{"compound": "TaBr on Si-terminated TaSi2(10-12) with 3.9 Cl atoms per nm² preadsorbed", "system": "slab area 1.53 × 10⁻¹⁴ cm² per cell", "method": "rev-vdW-DF2", "remark": "the layer rearranges into a higher form than its reference, and a lower one may exist", "shortest Ta–Si bond length between adsorbate and surface [Å]": 2.53, "nearest-neighbor distance from adsorbate Ta to surface Ta [Å]": 2.94, "Ta–Br bond distance in the adsorbate [Å]": 2.44}